Within PBE, SrPbHfTiO₆ in I-4 (remark: doubtful) is found to have a mean electron mass of 0.91 m_e. Within PBE+D3(BJ), a free-standing 2D crystal of 1T-stannic selenide (1-layer slab) is found to have a mean electron mass of 0.33 m_e. Within r²SCAN, a free-standing 2D crystal of dithallium oxide (Tl₂O) in R-3m (2-layer) is found to have a mean electron mass of 0.16 m_e. AsPI₆ in R3 was studied in LDA, where its mean electron mass equals 0.40 m_e.